With BEEF-vdW, we obtain for the cesium copper sulfide CsCuS₆ (space group P-1) an enthalpy of formation of -0.35 eV per atom.